Relaxed structures from a DFT study of the aqueous cleavage of the Ga-N bond of Ga(OH)2(H2O)-NHGa(OH)2(H2O) (a cluster model of GaN) by H2O2 (keeping its O-O bond); 3 further explicit waters

They can include metastable forms and fragments. Learned potentials proposed many of the starting structures.

An intermediate (2 Ga, 17 H, 1 N and 11 O atoms, singlet), relaxed in B3LYP-D4 in a continuum of water:
31
pbc="F F F"
O 1.119 0.51 2.024
Ga 0.719 -1.078 1.122
O 0.957 -2.732 1.908
O -1.272 -1.034 1.714
N 0.191 -1.001 -0.778
Ga -0.491 0.7 -1.471
O 0.736 1.139 -2.791
O 2.753 -1.025 0.412
O 3.134 0.589 -1.666
O 0.78 2.435 0.247
O -0.568 2.077 -0.175
O -2.253 0.357 -1.931
O -1.941 1.528 2.053
O -3.036 -1.613 -0.236
H 0.468 0.713 2.713
H 1.851 -3.065 1.746
H -1.57 -0.102 1.92
H 3.371 -0.755 1.109
H 0.978 -1.293 -1.365
H 0.653 2.059 -3.085
H 2.918 -0.402 -0.359
H -0.537 -1.707 -0.926
H 2.282 0.818 -2.13
H 0.964 1.745 0.957
H -3.954 -1.506 0.055
H -2.789 1.161 -2.005
H 3.69 0.17 -2.34
H -2.88 1.719 1.906
H -1.478 1.801 1.213
H -2.867 -0.863 -0.868
H -1.926 -1.343 1.026

The products' complex (2 Ga, 17 H, 1 N and 11 O atoms, singlet), relaxed in B3LYP-D4 in a continuum of water:
31
pbc="F F F"
O -0.448 -3.562 0.176
Ga -0.119 -1.797 -0.258
O 1.25 -1.303 -1.425
O 1.095 -1.342 1.312
N -1.559 -0.579 0.437
Ga 0.999 2.14 0.432
O -0.393 1.776 1.619
O 2.316 0.912 0.908
O 1.677 3.855 0.504
O 1.452 1.243 -2.085
O 0.321 1.724 -1.297
O -0.154 -0.217 3.423
O -1.665 0.512 -2.661
O -1.328 -2.05 -2.025
H 0.029 -3.811 0.981
H 1.11 -1.731 -2.282
H 1.648 -0.513 1.113
H 0.626 -1.098 2.156
H -2.253 -0.342 -0.276
H -0.964 2.538 1.796
H 3.025 0.87 0.249
H 1.126 4.477 0.005
H -2.06 -1.057 1.193
H 1.428 0.262 -1.865
H -0.965 0.988 -2.136
H 0.463 0.004 4.137
H -0.232 0.609 2.876
H -1.198 0.311 0.832
H -1.522 0.78 -3.581
H -2.193 -2.463 -1.869
H -1.513 -1.135 -2.388

The reactants' complex (2 Ga, 17 H, 1 N and 11 O atoms, singlet), relaxed in B3LYP-D4 in a continuum of water:
31
pbc="F F F"
O 0.198 0.98 -2.627
Ga 0.52 -0.03 -1.102
O 2.081 -1.015 -0.84
O 1.458 1.542 -0.171
N -0.916 -0.091 0.258
Ga -0.955 -1.668 1.433
O 0.346 -1.265 2.704
O -2.616 -2.036 2.153
O -0.506 -3.078 0.287
O 2.33 0.272 2.044
O 3.258 -0.676 1.471
O -0.339 -1.804 -1.976
O -0.294 3.501 0.234
O -1.604 2.885 -2.059
H -0.101 0.427 -3.364
H 1.978 -1.945 -1.086
H 0.851 2.317 0.017
H 1.795 1.217 0.706
H -0.87 0.756 0.833
H 0.566 -2.005 3.288
H -2.804 -1.477 2.922
H -1.815 -0.042 -0.232
H -1.073 -3.853 0.407
H 1.561 -0.32 2.342
H 2.847 -0.853 0.564
H -0.474 -2.439 -1.2
H -1.215 -1.663 -2.369
H -0.838 3.365 -0.586
H 0.066 4.398 0.161
H -2.454 2.451 -1.894
H -0.98 2.15 -2.318

An intermediate (2 Ga, 17 H, 1 N and 11 O atoms, singlet), relaxed in B3LYP-D4 in a continuum of water:
31
pbc="F F F"
O 1.183 0.6 1.764
Ga 0.436 -1.093 1.468
O 1.393 -2.474 2.228
O -1.318 -1.156 2.059
N 0.501 -1.139 -0.514
Ga -0.611 0.121 -1.483
O -2.264 -0.632 -1.734
O -2.819 -2.494 0.148
O 0.332 0.816 -2.895
O 0.165 2.371 0.158
O -0.995 1.654 -0.304
O 3.551 0.563 0.279
O -2.382 1.159 1.656
O 2.833 1.596 -2.22
H 1.237 0.857 2.696
H 2.329 -2.433 1.98
H -2.186 1.758 2.394
H -2.712 -1.807 -0.559
H 1.479 -1.001 -0.793
H 1.92 1.318 -2.496
H -3.77 -2.522 0.335
H 0.254 -2.084 -0.826
H -0.161 1.502 -3.372
H 0.586 1.721 0.82
H -2.934 -0.011 -2.057
H 2.744 0.612 0.838
H 3.274 0.918 -0.595
H -1.989 0.25 1.909
H -1.626 1.48 0.573
H 3.42 1.254 -2.91
H -1.872 -1.706 1.455
